Computed values

## a-Ga-Zn-O (cation ratio Ga:Zn = 1:2), Ga atom (bonded to 4 O at 1.80 to 1.90 Å) (the lower in coupling of 2 such), no defects, quench #1
LAK on r²SCAN geometries results
remark: such values missed their lab check; a learned potential made the glass
⁷¹Ga quadrupolar coupling constant C_Q: 15.3 MHz

## surface reaction CH3C(N)NC(CH2)CH2O* + O* ⟶ CH3C(N)NC(CH2)CHO* + OH* on the Cu(111) slab
rev-vdW-DF2 results
C-H separation at the saddle point for the dissociating bond: 1.33 Å
forming H-O bond distance at the TS: 1.31 Å
TS imaginary mode frequency with a frozen slab (absolute value): 1440 cm^-1
net Bader charge of the adsorbate at the transition state: -1.99 e
zero-point energy contribution to the forward activation barrier: -0.21 eV

## clean Ru(0001) vs. methylated amorphous SiO2 as a proxy for SiOCH, with Si-CH3 and OH densities of 2.8 and 1.4 nm⁻², initial uptake of tricarbonyl(1,3-cyclohexadiene)ruthenium after the inhibitor acetic acid (100 Pa; a full layer wherever it stays), partial pressure of the precursor: 10 Pa
transition-state theory on rev-vdW-DF2//r²SCAN+rVV10 (no better than guessing on published processes) results
remark: this method missed its lab check on sticking probabilities; first steps on ideal surfaces, not a film's selectivity; one patch of a glass that a learned potential made; the slab may have a lower form; this approach missed its lab check on selectivity; uptake on Ru(0001) is rough; uptake on SiOCH may be too high
log10 uptake rate on Ru(0001) minus log10 uptake rate on SiOCH at 150 °C: -13.9
log10 uptake rate on Ru(0001) minus log10 uptake rate on SiOCH at 250 °C: -11.9
log10 uptake rate on Ru(0001) minus log10 uptake rate on SiOCH at 350 °C: -10.5

## ZrN (zirconium mononitride) in #225, molybdenum impurity atoms dissolved, element-rich limits at μi = μi(pure element) or where a vacancy formation energy reaches zero, other compounds neglected
optB86b-vdW on r²SCAN geometries results
remark: the same calculation in r2SCAN missed its lab check
equilibrium Ea for Zr-vacancy-assisted diffusion from the ground-state site, Zr-rich: 6.66 eV
equilibrium activation energy Q for diffusion via Zr vacancies in the N-rich limit, measured from its lowest-energy site: 3.84 eV

## amorphous hydrogenated silicon carbide (a-SiC:H) containing 42 at.% hydrogen (Si40C44H60 model), reaction Si-C + H2O → Si-OH + H-C of one molecule with one Si-C bond, at one 1.86 Å bond picked as typical, with the attacked Si bonded to 1 H and 3 C, and the leaving C to 4 Si at angles of 95°, 104° and 109° to the bond, before the molecule comes
r²SCAN+rVV10 results
remark: the glass is a bond-switching model
Bader charge on Si at the site of attack: 2.76 e
net Bader charge on the departing C: -2.66 e

## polar orthorhombic (Pca21) Hf0.5Zr0.5O2 with La on 6.25% of the cation sites and compensating vacancies on 1.56% of the O sites, (001) film at -2% biaxial strain, one quasi-random Hf15Zr15La2O63 cell, uniform polarization reversal with oxygen crossing the cation planes, through Pbcm
r²SCAN+rVV10 results
mean distance moved by the anions relative to the cations: 0.679 Å
effective charge per anion over the polarization reversal path: -1.98 e

## fully strained (unrelaxed in-plane) epitaxial Pt layer on W(100)
rev-vdW-DF2 results
remark: the same calculation in r2SCAN+rVV10 missed its lab check on wetting; the program warned about an electronic state
adsorption energy per atom of the first monolayer, free-atom reference (positive = exothermic): 7.21 eV

## B2 NiAl in Pm-3m
PBEsol results
lattice parameter a: 2.8621 Å
measured: a = 2.89 Å (β, CsCl type, 298 K)

## ring opening of adsorbed cyclo[CCCHCHCHCHCHCH] to adsorbed CHCHCHCHCCCHCH on the Si-terminated (011) surface of IrSi (lattice parameters b < a < c)
harmonic transition-state theory on r²SCAN+rVV10//rev-vdW-DF2 results
remark: the same calculation in rev-vdW-DF2 missed its lab check on barriers
log10 of the forward rate constant in s⁻¹ at 200 °C: -1.3
log10 of the forward rate constant in s⁻¹ at 300 °C: 1.3
log10 of the forward rate constant in s⁻¹ at 400 °C: 3.2
300 °C reverse rate constant, log10(k/s⁻¹): -4.7

## a-Si3N4 surface bearing 4.3 NH2 groups and 4.3 NH groups per nm², bis(ethylcyclopentadienyl)ruthenium adsorbed on a full inhibitor layer of 1,2,4-triazole (bound by triazole + NH2* → C2H2N3* + NH3; 3.4 per nm²), less one molecule per cell,, 1.16 nm² slab cell, gas phase at 10 Pa
transition-state theory on ωB97M-V//r²SCAN+rVV10 results
remark: not checked against measurements; one patch of a glass that a learned potential made; the slab has a lower form; with estimated vibrations
log10(θ) at adsorption-desorption equilibrium for the intact molecule, 250 °C, reactions ignored: -2.5

## anatase (titania), silicon incorporated on the titanium sublattice
DD-RSH-CAM results
remark: the carriers may be the host's own; a charge may not be stable
transition level (3+/4+) above Ev: 1.10 eV
transition level (3+/4+) below Ec: 3.56 eV

## amorphous SiO2 functionalized with 4.1 Si-CH3 groups per square nanometer, reaction C-H* + RuO4 → C-(RuO4·H)*, 1.45 nm² slab cell, gas phase at 10 Pa
transition-state theory on rev-vdW-DF2//r²SCAN+rVV10 results
remark: this method missed its lab check on sticking probabilities; a lower, reacted state exists; may include the release of crowding strain; one patch of a glass that a learned potential made; the product can fall back, so it assumes a further step that takes 1 s; the slab may have a lower form
log₁₀ of the net reaction rate per surface site (s⁻¹) at 150 °C, side reactions ignored: -10.0
log₁₀ of the net reaction rate per surface site (s⁻¹) at 250 °C, side reactions ignored: -8.1
log₁₀ of the net reaction rate per surface site (s⁻¹) at 350 °C, side reactions ignored: -7.1
log₁₀ of the net reaction rate per surface site (s⁻¹) at 450 °C, side reactions ignored: -7.6

## gas-phase electron-impact dissociative ionization BOF + e⁻ → F⁺ + BO + 2e⁻
CCSD(T)//ωB97X-D3(BJ) results
remark: not checked against measurements
0 K thermochemical threshold energy: 24.17 eV

## gas-phase reaction Cu(nacnac)(PF3) → Cu(nacnac) + PF3, nacnac: N,N'-dimethyl-2,4-pentanediiminato
PBE0-D3(BJ) results
remark: this method missed its lab check
DH_298 (bond dissociation enthalpy): 126.5 kJ mol⁻¹
reaction entropy ΔSr (298 K, 1 bar): 158 J/(mol K)

## bare W(110) surface, reaction Mo(NtBu)2(NMe2)2 → Mo(NtBu)2(NMe2)* + NMe2* (Mo(NtBu)2(NMe2)2 = bis(tert-butylimido)bis(dimethylamido)molybdenum) at a full inhibitor layer of butanethiol (bound by BuSH → C4H9* + S* + ½ H2; 2.7 per nm²), 1.48 nm² periodic slab model
rev-vdW-DF2//r²SCAN+rVV10 results
remark: not checked against measurements; an unconfirmed saddle; the inhibitors move aside, over an unknown barrier
ΔE‡ relative to the separated reactants: 1.03 eV
ΔE‡ (from the adsorbed state): 1.77 eV
TS energy on the inhibited surface relative to that on the uninhibited surface, each at its best site: 5.78 eV

## amorphous In-Ga-Zn oxide (In:Ga:Zn = 5:1:6), O atom (bonded to 2 In and 2 Zn; 3.75 Å from the defect) at an O vacancy holding one H (charge -1; as H on metal; the missing O was bonded to 2 In and 2 Zn; nearest metals In at 1.6 Å, In at 1.9 Å, In at 2.5 Å, Zn at 2.5 Å and Zn at 2.8 Å)
HSE06 on r²SCAN geometries results
remark: such values missed their lab check; a learned potential made the glass; it may ionize in a larger cell; metals trap two of the electrons, and in HSE06 such forms are almost never as stable as charge +1; includes a lasting rearrangement of the glass
C_Q (e²qQ/h) of ¹⁷O: 3.18 MHz

## reaction SiBr3* → SiBr2* + Br* on Si-terminated ZrSi2(021) (axes c < a < b)
r²SCAN+rVV10//rev-vdW-DF2 results
remark: not checked against measurements
surface reaction energy ΔE, each adsorbate in its own cell: -0.89 eV

## decomposition of surface-bound SiFI3 to SiFI2* and I* on Ru/Si-terminated CsCl-type RuSi (110)
rev-vdW-DF2 results
remark: not checked against measurements
surface reaction energy ΔE, each adsorbate in its own cell: -2.05 eV

## glassy InGaZnO4, O atom (bonded to 1 In and 2 Ga; 2.83 Å from the defect) at an O vacancy holding two H (charge +2; as one H on metal and a hydroxyl; the missing O was bonded to 2 Ga and 1 Zn; nearest metals Ga at 1.8 Å, Ga at 1.9 Å, Zn at 2.5 Å, Zn at 3.9 Å and Ga at 3.9 Å)
r2SCAN results
remark: such values missed their lab check; a learned potential made the glass
C_Q (e²qQ/h) of ¹⁷O: 6.45 MHz
quadrupole asymmetry parameter η: 0.32

## polar o-phase (Pca21) Hf0.5Zr0.5O2 (001) film with 8 layers of metal ions and vacuum on both sides, polar axis [001], Hf planes alternating with Zr planes, 1×2 cell, 1 × (O²⁻ adsorbed on the + face, O²⁻ removed from the − face) per 53 Å² cell
one-shot HSE06 on r²SCAN+rVV10 orbitals and geometries results
remark: not checked against measurements; the k-mesh can miss a band edge
ionization potential (IP) on the positive-polarization side: 7.84 eV
IE of the P⁻ face: 8.26 eV
electron affinity (positive polarization face): 3.11 eV
E_vac − E_CBM at the negative polar face: 3.53 eV
calculated Eg (counting any surface states): 4.7 eV

## Ta2O5 with an amorphous structure, reaction Ta-O + HF → Ta-F + H-O of one molecule with one Ta-O bond, typical-bond average, N = 3
r²SCAN on r²SCAN+rVV10 geometries results
remark: the same calculation in r2SCAN+rVV10 missed its lab check on reaction energies; a learned potential made the glass; the search is unsure in glasses with a metal; many such bonds gave no path; at some sites the attacked bond doesn't fully break
energy of reaction from the separated gas molecule and glass, negative when energetically favored: 0.46 eV

## H at an interstitial site in amorphous In-Ga-Zn oxide (In:Ga:Zn = 5:1:3 at. ratio), averaged over 5 sites, each with 2 In neighbours
HSE06 results
remark: a learned potential made the glass; probably too shallow; leaves out levels buried in the valence band
EKS − E_CBM for the occupied H level, q = -1: -1.55 eV

## product complex of the gas-phase oxygen transfer RhCp + N2O → RhOCp + N2, spin multiplicity 3
r²SCAN-D4//ωB97X-D3(BJ) results
remark: not checked against measurements
enthalpy change from the free reactants at 298 K: -275.6 kJ mol⁻¹

## TiCl3(ads) on Al3Ti(110) with Al termination
rev-vdW-DF2 results
ΔZPE_ads: 0.02 eV
sum of net atomic Bader charges over the adsorbate: -1.10 e
work-function difference between the surface with and without the adsorbate, one adsorbate per 1.4 nm²: 0.27 eV
ω_max of the adsorbate (harmonic): 342 cm^-1

## interstitial S inside the layer in free-standing monolayer MoS2 (2H) under 2% biaxial tension
dielectric-dependent range-separated hybrid r²SCAN results
remark: a charge is only barely stable
preferred charge state when the Fermi level lies at the middle of the band gap: 0.00 e
maximum stable defect charge q_max: 2 e
most negative thermodynamically stable charge: 0.00 e

## Al(CH3)3 adsorbed on Ni(111)
rev-vdW-DF2 results
remark: some starts fell apart, so it may be short-lived
ΔZPE_ads: 0.01 eV
sum of net atomic Bader charges over the adsorbate: 0.51 e
work-function difference between the surface with and without the adsorbate, one adsorbate per 0.85 nm²: -0.81 eV
ω_max of the adsorbate (harmonic): 3012 cm^-1

## Ir(111) surface with a 1/4 ML (2×2) oxygen overlayer in fcc hollow sites, surface Ir atom (bonded to H and 9 Ir; 1.2 Å below the adsorbate-free surface's top heavy atom; one of 2 alike) beside intact adsorbed ZrCp(NMe2)3, surface concentration Γ = 0.98 nm⁻²
RPBE ΔSCF on r²SCAN+rVV10 geometries results
remark: its lab check passed, but had no case like this
Ir 4f7/2 XPS peak position on a Fermi-referenced binding-energy scale calibrated with one measured line: 60.38 eV
XPS chemical shift of Ir 4f7/2 from the substrate component: -0.43 eV

## aqueous cleavage of the Si-O bond of Si(OCH3)2(CH2OC(O)(C(CH3)(=CH2)))-OCH3 by OH⁻, extra explicit waters: 3, etchant: 1 M, mechanism: associative
ωB97M-V/SMD//B3LYP-D4 results
remark: this method missed its lab check
gas-phase electronic term ΔE‡_gas of the Gibbs energy of activation at 25 °C: -47.4 kJ mol⁻¹
implicit solvation contribution to the free energy barrier at 25 °C: 32.5 kJ mol⁻¹
ZPE contribution to ΔG‡ at 25 °C: 9.1 kJ mol⁻¹
thermal enthalpy contribution to the Gibbs free energy of activation at 25 °C: -2.8 kJ mol⁻¹
−TΔ‡S (25 °C): 62.7 kJ mol⁻¹

## ferroelectric Pca21-phase HfO2 with uncompensated V_O (6.25% of O sites), polarization flipped uniformly in a stress-free Hf32O60 cell, Pbcm route with oxygen moving to the other side of the cation planes
HSE06 on r²SCAN+rVV10 geometries results
calculated Eg (at the transition state): 2.2 eV

## the gas-phase ion-pair formation e⁻ + PH2Et → PHEt⁺ (rearranged) + H⁻ + e⁻
PBE0-D3(BJ)//ωB97X-D3(BJ) results
remark: not checked against measurements
0 K thermochemical threshold energy: 10.65 eV

## wurtzite AlN with Sc on 50% of the cation sites, (0001) film at 0% biaxial strain, one quasi-random Al24Sc24N48 cell, lowest unconstrained path found for polarization reversal in 48 formula units
r²SCAN+rVV10 results
remark: not checked against measurements
barrier height for polarization switching: 37.8 meV per formula unit

## L12 Ru3Nb in #221, structure optimized with r2SCAN
HSE06 + Boltzmann transport with a constant mean free path results
remark: the same calculation in r2SCAN missed its lab check
ordinary low-field Hall coefficient RH at 295 K (negative for electrons): 0.739 ×10⁻¹⁰ m³/C